Calculated properties

crystal & system & method & remark & result \\
\hline
C2H5 adsorbed on Ir(100) & - & RPBE//rev-vdW-DF2 & the same calculation in rev-vdW-DF2 missed its lab check & formation energy ΔEf with respect to gaseous CH₄ and H₂ 1.41 eV \\
O interstitial in amorphous InGaZnO₄ (cooling rate 270 K/ps) & at a site where it rests at charge 0 as a peroxide ion, with O bonded to Ga at 1.84 Å, Zn at 2.01 Å, and O bonded to In at 2.13 Å, Fermi level at the conduction band minimum, against ½O2 & r2SCAN meta-GGA & a learned potential made the glass; not checked against measurements, and a related check on crystals missed; one site in one model & charged-state formation energy (q = -2) -0.97 eV \\